First-principles data

According to PBEsol, Rh2PdSb (I4/mmm) (remark: without LO-TO splitting) has a top optical phonon of 222 cm⁻¹.